When Sr$_6$As$_2$PI$_3$ [No. 12] is calculated with r²SCAN+rVV10, the electron mass (at 2° from the normal to the ab plane) is 0.44 m_e and the electron mass (across that direction) is 0.42 m_e.
When C18H15Cl2N3O2 [P-1] is calculated with r²SCAN+rVV10, the electron mass (at 15° from c) is 5.6 m_e, the electron mass (at 12° from a) is 12 m_e and the electron mass (at 16° from the normal to the ac plane) is 22 m_e.
We ran r²SCAN+rVV10 on C16H8Cl2N2O2S2 [P-1] and found that its electron mass (at 3° from a) is 1.2 m_e, its electron mass (at 5° from the normal to the ac plane) is 2.3 m_e and its electron mass (at 3° from the normal to the ab plane) is 22 m_e.
We ran r²SCAN+rVV10 on NaCmPo$_2$ [No. 166] and found that its electron mass (in the ab plane) is 0.48 m_e and its electron mass (along c) is 1.1 m_e.
We ran r²SCAN+rVV10 on Cs$_2$Rb$_5$O$_2$Cl$_3$ [No. 139] and found that its electron mass (in the ab plane) is 0.43 m_e and its electron mass (along c) is 0.48 m_e.
We ran r²SCAN+U on BaGeMoO$_5$ [No. 15] and found that its electron mass (along c) is 0.27 m_e and its electron mass (normal to the bc plane) is 30 m_e.
We ran r²SCAN on LiIn(SeO$_4$)$_2$ [No. 12] and found that its electron mass (along b) is 0.37 m_e, its electron mass (at 10° from a) is 0.58 m_e and its electron mass (at 10° from the normal to the ab plane) is 0.72 m_e.
When C4H14O8P2Zn [C2/c] is calculated with r²SCAN+rVV10, the electron mass (at 3° from the normal to the ab plane) is 0.84 m_e, the electron mass (along b) is 0.89 m_e and the electron mass (at 3° from a) is 2.1 m_e.
When BaTa(PO$_4$)$_2$ [No. 12] is calculated with r²SCAN, the electron mass (along b) is 3.8 m_e, the electron mass (at 3° from the normal to the bc plane) is 4.2 m_e and the electron mass (at 3° from c) is 8.6 m_e.
We ran r²SCAN on apatite-type Sr$_5$H(PO$_4$)$_3$ and found that its electron mass (in the ab plane) is 12 m_e and its electron mass (along c) is 0.65 m_e.
When LiCu$_2$AsS$_4$ [No. 121] is calculated with r²SCAN, the electron mass (in the ab plane) is 0.85 m_e and the electron mass (along c) is 5.8 m_e.
When GdScO3 [Pnma] is calculated with r²SCAN, the electron mass (along b) is 4.5 m_e, the electron mass (along a) is 4.8 m_e and the electron mass (along c) is 7.8 m_e.
When C$_{10}$H$_{14}$N$_8$O$_4$S$_2$ [No. 14] is calculated with r²SCAN+rVV10, the electron mass (at 5° from the normal to the ab plane) is 2.8 m_e, the electron mass (at 5° from a) is 5.8 m_e and the electron mass (along b) is 7.5 m_e.
When MnFe$_2$(PO$_4$)$_2$·2H$_2$O [No. 2] is calculated with r²SCAN+U, the electron mass (at 12° from c) is 9.8 m_e and the electron mass (at 17° from a) is 13 m_e.
We ran r²SCAN+rVV10 on AgNbS3 [P-1] and found that its electron mass (at 8° from a) is 0.19 m_e, its electron mass (along [011]) is 0.59 m_e and its electron mass (at 14° from [01−1]) is 2.2 m_e.
When RbGaCl$_4$ [No. 62] is calculated with r²SCAN+rVV10, the electron mass (along b) is 0.46 m_e, the electron mass (along c) is 0.61 m_e and the electron mass (along a) is 0.84 m_e.